First-principles data

Calculations on Rb2KScF6 (space group I4/m) with r²SCAN yield a ρ_calc of 3.38 g/cm³ and a formation energy ΔE_cp relative to the most competing phases of -14 meV atom⁻¹. With HSE, we obtain for KTlF4 (space group P2/c) a computed E_g of 4.29 eV. With r2SCAN+rVV10, under hydrostatic pressure, we obtain for MgSnF6 (space group R-3) a hydrostatic bulk modulus of 26 GPa. With r2SCAN+rVV10, we obtain for Cs2PtPo2 (space group Cmc21) a cell volume per atom of 40.6 A^3/atom. Calculations on Cu2InVS4 (space group P2) with HSE yield a computed E_g of 2.01 eV. Calculations on SrLaCuCoO5 (space group P4mm) with r²SCAN yield a formation energy of -2.24 eV/atom. Calculations on BiMnSe2I (space group C2/m) with r2SCAN+rVV10 yield a maximum magnetic moment on an individual atom of 4.41 Bohr magnetons, a saturation magnetization of 0.00 T and a ferromagnetic stabilization energy relative to the lowest competing magnetic order of -25 meV per magnetic atom. With GGA-PBE, we obtain for KCaBr3 (space group Cmcm) a ρ_calc of 3.14 g/cm³, a formation energy ΔE_cp relative to the most competing phases of -9 meV atom⁻¹ and a cohesive energy (E_coh) of 3.34 eV/atom.